{"compound": "tetragonal CrBaO₄", "space_group": "I4₁/a, tetragonal", "measured": "CrBaO4 (Pnma): formation enthalpy -1446 kJ/mol, or -2.4978 eV/atom (298 K)", "method": "LAK", "remark": "doubtful: it includes the strain energy of another functional's geometry", "formation energy [eV/atom]": -2.54}